{"formula": "Ir2MnMo", "sg": "No. 123", "case": "neutral molybdenum-on-manganese antisite defect, 32-atom cell, from the pure elements", "xc": "r2SCAN-L", "remark": "doubtful: it includes the strain energy of another functional's geometry", "energy of formation [eV]": 0.5}
{"formula": "Mg2SrN2", "sg": "No. 99", "case": "neutral vacant strontium site, 30-atom cell, from the pure elements", "xc": "PBEsol", "energy of formation [eV]": 4.0}
{"formula": "Y6AsSe5", "sg": "No. 12", "case": "neutral arsenic-on-selenium antisite defect (site 2 of 3), 36-atom cell, from the pure elements", "xc": "PBEsol", "energy of formation [eV]": 0.3}
{"formula": "SnYb2Ge2", "sg": "No. 127", "case": "neutral vacant germanium site, 30-atom cell, from the pure elements", "xc": "PBEsol", "energy of formation [eV]": 1.1}
{"formula": "Y2Ir4CuP3", "sg": "P-4m2", "case": "neutral Y vacancy, 40-atom cell, from the pure elements", "xc": "r2SCAN", "energy of formation [eV]": 4.3}
{"formula": "Zr5AgSn3", "sg": "P63/mcm", "case": "neutral Zr vacancy (14-fold site), 36-atom cell, from the pure elements", "xc": "r2SCAN", "energy of formation [eV]": 2.6}
{"formula": "Ga2HgSe3Te", "sg": "No. 1", "case": "neutral vacant gallium site (site 2 of 2), 35-atom cell, from the pure elements", "xc": "PBEsol", "energy of formation [eV]": 2.8}
{"formula": "ordered Hg0.125Zn0.875Se0.125Te0.875", "sg": "No. 6", "case": "neutral vacant tellurium site (site 2 of 7), 32-atom cell, from the pure elements", "xc": "rev-vdW-DF2", "remark": "doubtful: it includes the strain energy of another functional's geometry", "energy of formation [eV]": 2.7}
{"formula": "Hf2S3Se", "case": "neutral Hf vacancy (next to 3 S and 3 Se) in a sheet, 36-atom cell, from the pure elements", "xc": "r2SCAN", "energy of formation [eV]": 8.4}
{"formula": "Ti2WTa2C5", "sg": "R-3m", "case": "neutral Ti vacancy, 40-atom cell, from the pure elements", "xc": "PBEsol", "energy of formation [eV]": 6.1}
{"formula": "Ga5AlP3As3", "sg": "P3m1", "case": "neutral As vacancy (site 2 of 3), 36-atom cell, from the pure elements", "xc": "PBEsol", "remark": "doubtful", "energy of formation [eV]": 3.1}
{"formula": "Pb6SSe4Te", "sg": "No. 1", "case": "neutral sulfur-on-lead antisite defect (next to 6 Se), 36-atom cell, from the pure elements", "xc": "MACE-MPA-0 (machine-learned potential)", "energy of formation [eV]": 2.1}
{"formula": "Al8Cr4Lu", "sg": "No. 139", "case": "neutral chromium-on-aluminum antisite defect (14-fold site), 26-atom cell, from the pure elements", "xc": "MACE-MPA-0 (machine-learned potential)", "energy of formation [eV]": 1.0}
{"formula": "Cd8SSeTe6", "sg": "Cm", "case": "neutral Te vacancy (site 5 of 6), 32-atom cell, from the pure elements", "xc": "r2SCAN", "energy of formation [eV]": 2.8}
{"formula": "SnPb4STe4", "sg": "No. 12", "case": "neutral vacant tellurium site (next to 3 Pb and 3 Sn), 30-atom cell, from the pure elements", "xc": "r2SCAN", "energy of formation [eV]": 2.2}
{"formula": "ScNa2SbTe4", "sg": "No. 10", "case": "neutral vacant sodium site (site 1 of 2), 32-atom cell, from the pure elements", "xc": "PET-OMAD-S (machine-learned potential)", "energy of formation [eV]": 1.6}